Calculated properties

When Fe$_3$CoPtNi$_3$ (Pmm2) is calculated with r2SCAN, the magnetic moment is 1.66 μB per atom.
When the (110) facet of L10 NiFe (5.2 Å film) is calculated with CHGNet 0.3.0 (machine-learned potential), the specific surface energy is 1.50 J m⁻².
When neutral Mo on the Co site in Mo$_2$CoNi (I4/mmm) (32-atom cell) is calculated with PBEsol, the density of states within about 0.4 eV of the Fermi energy is 0.871 states/eV per atom, the DOS spin polarization near E$_F$ is 3.81 % and the largest on-site spin moment is 0.832 μB.
When the (11$\bar{2}$0) facet of Ge$_2$Si$_7$C (R3m) (7.5 Å film) is calculated with SCAN+rVV10, the density of states within about 0.2 eV of the Fermi energy is 0.286 states/eV per atom.